First-principles data

[r²SCAN, intrinsic part, bands filled at 300 K] PbBi4Se [P3m1]: spin Hall conductivity in r2SCAN with the spin along its own flow = 409 ħ/e S/cm, spin Hall conductivity in r2SCAN = 610 ħ/e S/cm
[r²SCAN, intrinsic part, bands filled at 300 K] TaO [Pm-3m]: spin Hall conductivity in r2SCAN with the spin along its own flow = 0 ħ/e S/cm, spin Hall conductivity in r2SCAN = -136 ħ/e S/cm
[r²SCAN, intrinsic part, bands filled at 300 K] Cu7Ni2Te12 [Pm]: spin Hall conductivity in r2SCAN with the spin along its own flow = 290 ħ/e S/cm, spin Hall conductivity in r2SCAN = 125 ħ/e S/cm
[r²SCAN, intrinsic part, bands filled at 300 K] NaSr2MgRe2O9 [P4/mmm]: spin Hall conductivity in r2SCAN with the spin along its own flow = 36 ħ/e S/cm, spin Hall conductivity in r2SCAN = -42 ħ/e S/cm
[r²SCAN, intrinsic part, bands filled at 300 K] PtHg2 [P-3m1]: spin Hall conductivity in r2SCAN with the spin along its own flow = 198 ħ/e S/cm, spin Hall conductivity in r2SCAN = 566 ħ/e S/cm
[r²SCAN, intrinsic part, bands filled at 300 K] CdBi2 [Pnnm]: spin Hall conductivity in r2SCAN with the spin along its own flow = 142 ħ/e S/cm, spin Hall conductivity in r2SCAN = 896 ħ/e S/cm
[r²SCAN, intrinsic part, bands filled at 300 K] sillenite Bi12AlO20: spin Hall conductivity in r2SCAN with the spin along its own flow = 69 ħ/e S/cm, spin Hall conductivity in r2SCAN = 79 ħ/e S/cm
[r²SCAN, intrinsic part, bands filled at 300 K] cubic perovskite SrTaO3 [Pm-3m]: spin Hall conductivity in r2SCAN with the spin along its own flow = 0 ħ/e S/cm, spin Hall conductivity in r2SCAN = -40 ħ/e S/cm
[r²SCAN, intrinsic part, bands filled at 300 K] Hf2CBi [R-3m]: spin Hall conductivity in r2SCAN with the spin along its own flow = 97 ħ/e S/cm, spin Hall conductivity in r2SCAN = -417 ħ/e S/cm
[r²SCAN, intrinsic part, bands filled at 300 K] LiPtH [P-6m2]: spin Hall conductivity in r2SCAN with the spin along its own flow = 426 ħ/e S/cm, spin Hall conductivity in r2SCAN = 151 ħ/e S/cm
[r²SCAN, intrinsic part, bands filled at 300 K] ThBiSb [Pnma]: spin Hall conductivity in r2SCAN with the spin along its own flow = 38 ħ/e S/cm, spin Hall conductivity in r2SCAN = 23 ħ/e S/cm
[r²SCAN, intrinsic part, bands filled at 300 K] Pt2Cu [P-3m1]: spin Hall conductivity in r2SCAN with the spin along its own flow = 137 ħ/e S/cm, spin Hall conductivity in r2SCAN = 1363 ħ/e S/cm
[r²SCAN, intrinsic part, bands filled at 300 K] Hf5N2 [C2/c]: spin Hall conductivity in r2SCAN with the spin along its own flow = 94 ħ/e S/cm, spin Hall conductivity in r2SCAN = -193 ħ/e S/cm
[r²SCAN, intrinsic part, bands filled at 300 K] Ta6C3N [R3]: spin Hall conductivity in r2SCAN with the spin along its own flow = 348 ħ/e S/cm, spin Hall conductivity in r2SCAN = -666 ħ/e S/cm
[r²SCAN, intrinsic part, bands filled at 300 K] Ti4Re4H [P4/mmm]: spin Hall conductivity in r2SCAN with the spin along its own flow = 37 ħ/e S/cm, spin Hall conductivity in r2SCAN = -232 ħ/e S/cm
[r²SCAN, intrinsic part, bands filled at 300 K] HfTa11C6 [P-3m1]: spin Hall conductivity in r2SCAN with the spin along its own flow = 72 ħ/e S/cm, spin Hall conductivity in r2SCAN = -1263 ħ/e S/cm